DFT results

ErBiCl$_6$ (#5)
functional: r²SCAN+rVV10
electron mass parallel to the b-axis: 3.8 m_e
electron mass parallel to the a-axis: 4.4 m_e
effective electron mass along c*: 16 m_e

RaFeOsO$_6$ (#149)
functional: r²SCAN+U
effective mass of electrons in the (001) plane: 1.3 m_e
m$_e$* along c: 17 m_e

K$_2$PdTeS (#44)
functional: r²SCAN+rVV10
electron mass parallel to the a-axis: 0.32 m_e
m$_e$* along c: 0.45 m_e
electron mass parallel to the b-axis: 15 m_e

GaGeAsSe (#156)
functional: r²SCAN+rVV10
effective mass of electrons in the (001) plane: 0.24 m_e
m$_e$* along c: 0.30 m_e